We ran the study of adsorption in HSE06 (starting from r2SCAN+rVV10's structures) on the (010) surface of MgIn2SnN4 (space group Pmn21) and found that its E_ads(O) from HSE06 is 2.10 eV, its E_ads(S) from HSE06 is -0.45 eV and its E_ads(O) − E_ads(S) (HSE06) is 2.55 eV.

We ran the study of adsorption in HSE06 (starting from r2SCAN's structures) on the (120) surface of YHfAu6 (space group P21/m) and found that its E_ads(O) from HSE06 is -0.76 eV.

When an ordered In0.875Al0.125P(110) slab (space group F-43m) is calculated with the study of adsorption in HSE06 (starting from r2SCAN+rVV10's structures), the E_ads(O) from HSE06 is 0.13 eV, the E_ads(S) from HSE06 is 0.07 eV and the E_ads(O) − E_ads(S) (HSE06) is 0.06 eV.

We ran the study of adsorption in HSE06 (starting from r2SCAN's structures) on an Al3C4Hf2(0001) slab (space group P63/mmc) and found that its E_ads(O) from HSE06 is -1.34 eV.

When the (100) surface of Ag2ZnSnS4 (space group I-4) is calculated with the study of adsorption in HSE06 (starting from r2SCAN+rVV10's structures), the E_ads(O) from HSE06 is 1.95 eV, the E_ads(S) from HSE06 is 0.16 eV and the E_ads(O) − E_ads(S) (HSE06) is 1.79 eV.

When the (100) surface of Sc5Si2Sb2 (space group Cmce) is calculated with the study of adsorption in HSE06 (starting from r2SCAN's structures), the E_ads(O) from HSE06 is -2.21 eV.

When an Ag2CdS2Se2Sn(100) slab (space group P21) is calculated with the study of adsorption in HSE06 (starting from r2SCAN+rVV10's structures), the E_ads(O) from HSE06 is 2.39 eV, the E_ads(S) from HSE06 is 0.26 eV and the E_ads(O) − E_ads(S) (HSE06) is 2.13 eV.

When the (001) surface of TaAg6Al2 (space group I4/mmm) (slab: large) is calculated with the study of adsorption in HSE06 (starting from r2SCAN's structures), the E_ads(O) from HSE06 is 1.48 eV.

When a Sc2Se3(010) slab (space group Fddd) is calculated with the study of adsorption in HSE06 (starting from r2SCAN's structures), the E_ads(O) from HSE06 is 1.08 eV, the E_ads(S) from HSE06 is 0.05 eV and the E_ads(O) − E_ads(S) (HSE06) is 1.04 eV.

We ran the study of adsorption in HSE06 (starting from r2SCAN's structures) on a GaSc2Te(010) slab (space group Cmcm) and found that its E_ads(O) from HSE06 is 0.34 eV.

When the (100) surface of Ga2SbAs (space group Pna21) is calculated with the study of adsorption in HSE06 (starting from r2SCAN+rVV10's structures), the E_ads(O) from HSE06 is 1.19 eV, the E_ads(S) from HSE06 is -0.04 eV and the E_ads(O) − E_ads(S) (HSE06) is 1.23 eV.

When a CuNb3(001) slab (space group P4/nmm) is calculated with the study of adsorption in HSE06 (starting from r2SCAN's structures), the E_ads(O) from HSE06 is -1.35 eV.

We ran the study of adsorption in HSE06 (starting from r2SCAN's structures) on a Cu7MgV10(001) slab (space group C2/m) and found that its E_ads(O) from HSE06 is 0.47 eV.

When a Cd3HgSe2Te2(010) slab (space group Pmn21) is calculated with the study of adsorption in HSE06 (starting from r2SCAN+rVV10's structures), the E_ads(O) from HSE06 is 2.53 eV, the E_ads(S) from HSE06 is 0.83 eV and the E_ads(O) − E_ads(S) (HSE06) is 1.70 eV.

When the (11-21) surface of CaLa2Ga6 (space group P6/mmm) is calculated with the study of adsorption in HSE06 (starting from r2SCAN's structures), the E_ads(O) from HSE06 is -1.58 eV.

When a CGe2Ta2(0001) slab (space group P63/mmc) (slab: large) is calculated with the study of adsorption in HSE06 (starting from r2SCAN's structures), the E_ads(O) from HSE06 is 0.13 eV.

We ran the study of adsorption in HSE06 (starting from r2SCAN's structures) on a C11Cd8V16(0001) slab (space group R-3m) and found that its E_ads(O) from HSE06 is 1.87 eV.

When an AgInS4Zn2(010) slab (space group Pc) is calculated with the study of adsorption in HSE06 (starting from r2SCAN's structures), the E_ads(O) from HSE06 is 2.44 eV, the E_ads(S) from HSE06 is 1.02 eV and the E_ads(O) − E_ads(S) (HSE06) is 1.42 eV.

We ran the study of adsorption in HSE06 (starting from r2SCAN's structures) on an AlC4NSi4(010) slab (space group Pmn21) (slab: large) and found that its E_ads(O) from HSE06 is 1.51 eV, its E_ads(S) from HSE06 is -0.07 eV and its E_ads(O) − E_ads(S) (HSE06) is 1.58 eV.

We ran the study of adsorption in HSE06 (starting from r2SCAN's structures) on an AgAu2Cu(102) slab (space group P4/mmm) and found that its E_ads(O) from HSE06 is 2.06 eV, its OH adsorption energy (HSE06) is 0.63 eV and its HSE06 adsorption energy of O relative to that of OH is 1.43 eV.

When a TlSe-type InSe2Tl(110) slab is calculated with the study of adsorption in HSE06 (starting from r2SCAN's structures), the E_ads(O) from HSE06 is 2.10 eV, the E_ads(S) from HSE06 is 0.61 eV and the E_ads(O) − E_ads(S) (HSE06) is 1.49 eV.

We ran the study of adsorption in HSE06 (starting from r2SCAN's structures) on a C5Hf3Ta2(105) slab (space group Immm) and found that its E_ads(O) from HSE06 is 0.26 eV.